First-principles data

1. W substituting for In, with H added, near the a-HfO₂/a-In₃GaZn₂O₈ interface, depth in a-In₃GaZn₂O₈ = 1.3 Å, relative to interface 1: HSE06 (remark: one site in one model; this method missed its lab check) isotropic 183W hyperfine splitting constant of the atom bearing the most spin density, in the +1 charge state -101.3 MHz